Crystal, Space group, System, Functional, Result
Nb5Se4, #87, "Ni_Nb center (7-fold site), sublattice concentration 1/15", r²SCAN, D(E) averaged from about 0.4 eV below to about 0.4 eV above EF 0.470 states/eV per atom
MnNiZn6, P4/mmm, "neutral Zn vacancy (site 1 of 2), 32-atom cell", r²SCAN, mean outward NN displacement Δr around the defect -0.031 Å; max. displacement of host atoms 0.077 Å
Ba5Ag, P4/mmm, "(110) surface, 8.8 Å film", GGA-PBEsol, E_surf 0.38 J/m2
In3Ga3AsSb5, #8, "neutral Ga_i center, 36 atoms/cell", r2SCAN+SOC, D(E) averaged from about 0.4 eV below to about 0.4 eV above EF 0.137 states/eV per atom